Calculated properties

| Formula | Symmetry | Theory | Remark | Result |
|---|---|---|---|---|
| Ba2C3 | Pnnm | DFT (r2SCAN) | - | orientationally averaged effective hole mass (harmonic average) 0.991 m0 |
| Hf1 S1 Se5 Zr2 | Cm | MS1 | - | orientationally averaged effective hole mass (harmonic average) 0.303 m0 |
| Sr3Ca3SnS8 (strontium calcium tin sulfide) | R-3m | DFT (r2SCAN) | - | orientationally averaged effective hole mass (harmonic average) 0.638 m0 |
| Si9Ge3N16 | P1 | DFT (r2SCAN) | doubtful | orientationally averaged effective hole mass (harmonic average) 1.484 m0 |
| Al3In2As5 | Imm2 | DFT (r2SCAN) | - | orientationally averaged effective hole mass (harmonic average) 0.210 m0 |
| Li1 S1 Sc1 Te1 | R-3m | DFT (PBEsol) | - | orientationally averaged effective hole mass (harmonic average) 1.080 m0; modulus of rigidity (Hill average) 18.17 GPa; VRH Young's modulus 48.87 GPa; elastic stiffness constant C11 71.78 GPa; elastic stiffness constant C12 49.10 GPa |
| GaSiO3 | P-31m | DFT (PBEsol) | - | orientationally averaged effective hole mass (harmonic average) 0.576 m0; modulus of rigidity (Hill average) 73.94 GPa; VRH Young's modulus 190.3 GPa; elastic stiffness constant C11 349.9 GPa; elastic stiffness constant C12 102.7 GPa |
| BaCaBiBr (barium calcium bismuth bromide) | R-3m | DFT (r2SCAN) | doubtful: two programs disagree under PBEsol | orientationally averaged effective hole mass (harmonic average) 1.521 m0 |
| SnB2ZrS3O3 | P1 | r²SCAN+rVV10 | - | orientationally averaged effective hole mass (harmonic average) 1.308 m0 |
| Al2 Br1 Cl2 I3 | P1 | rVV10 | - | orientationally averaged effective hole mass (harmonic average) 1.508 m0; modulus of rigidity (Hill average) 8.72 GPa; VRH Young's modulus 22.58 GPa; ω_max(Γ) of the simulation cell 345.6 cm^-1; enthalpy of mixing ΔH_mix from the P1 end members AlClBr2 and AlClI2 8.853 meV/atom; Poisson's ratio ν_H in the Hill approximation 0.295 |
| Tl2LiIrCl6 | I4/m | optB88-vdW | - | orientationally averaged effective hole mass (harmonic average) 1.523 m0 |
| ScAl2GaN4 (scandium aluminum gallium nitride) | Pmm2 | DFT (PBEsol) | doubtful | orientationally averaged effective hole mass (harmonic average) 0.904 m0 |
| Cu2 Ge1 S3 Se1 Zn1 | Cm | DFT (PBEsol) | doubtful: the gap is so narrow that the bands may be inverted | orientationally averaged effective hole mass (harmonic average) 0.161 m0 |
| MgZn3STe3 | Amm2 | DFT (r2SCAN) | - | orientationally averaged effective hole mass (harmonic average) 0.311 m0 |
| ZnAl4As4S | R3m | DFT (PBEsol) | - | orientationally averaged effective hole mass (harmonic average) 0.291 m0 |
| CaSiP2O8 | C2/m | DFT (PBEsol) | doubtful | orientationally averaged effective hole mass (harmonic average) 1.741 m0 |
| As4 Cl4 Se1 Te3 | P1 | r²SCAN+D3(BJ) | - | orientationally averaged effective hole mass (harmonic average) 0.516 m0; modulus of rigidity (Hill average) 7.59 GPa; VRH Young's modulus 19.94 GPa; ω_max(Γ) of the simulation cell 252.5 cm^-1; Poisson's ratio ν_H in the Hill approximation 0.314 |
| K3RbZnAs2 | R3m | DFT (r2SCAN) | - | orientationally averaged effective hole mass (harmonic average) 2.162 m0 |
| B1 Ga3 P4 | P-4m2 | vdW-DF | - | orientationally averaged effective hole mass (harmonic average) 0.248 m0 |
| Cd3HgZn2Se6 | P1 | DFT (r2SCAN) | - | orientationally averaged effective hole mass (harmonic average) 0.209 m0; ω_max(Γ) of the simulation cell 209.4 cm^-1; enthalpy of mixing ΔH_mix from the Imm2 end members Cd2ZnSe3 and Hg2ZnSe3 0.740 meV/atom |
| Mo3 S5 Se1 | R3 | r²SCAN+SOC | doubtful | orientationally averaged effective hole mass (harmonic average) 1.196 m0 |
| Cs2HgTe2 (cesium mercury telluride) | I4/mmm | DFT (PBEsol) | - | orientationally averaged effective hole mass (harmonic average) 0.866 m0; median optical transition energy E_med 4.364 eV |
| RbLiTe (rubidium lithium telluride) | P-6m2 | WC | - | orientationally averaged effective hole mass (harmonic average) 0.633 m0 |
| palladium dioxide | P6_3mc | rMGGAC | doubtful | orientationally averaged effective hole mass (harmonic average) 3.925 m0 |
| ScAlF6 (scandium aluminum fluoride) | Fm-3m | SOGGA11 | doubtful | orientationally averaged effective hole mass (harmonic average) 3.688 m0 |
| Hg1 S1 Sb4 Sc4 | R3m | DFT (LDA) | - | orientationally averaged effective hole mass (harmonic average) 0.959 m0 |
| Na2CdSnS3Se | Cm | DFT (r2SCAN) | doubtful | orientationally averaged effective hole mass (harmonic average) 1.557 m0 |
| HfZrPtS6 (hafnium zirconium platinum sulfide) | Cm | TASK | - | orientationally averaged effective hole mass (harmonic average) 0.794 m0 |
| F2 N2 Si1 Sr2 | P-3m1 | DFT (r2SCAN) | doubtful | orientationally averaged effective hole mass (harmonic average) 4.002 m0 |
| Ge1 Mg2 Se4 | I-42m | DFT (PBEsol) | doubtful | orientationally averaged effective hole mass (harmonic average) 1.224 m0 |
| At4 Cd1 Mg1 | I4_1/a | DFT (LDA) | doubtful | orientationally averaged effective hole mass (harmonic average) 0.448 m0 |
| O8 P2 Sn1 Sr1 | C2/m | LDA+U | doubtful | orientationally averaged effective hole mass (harmonic average) 2.117 m0 |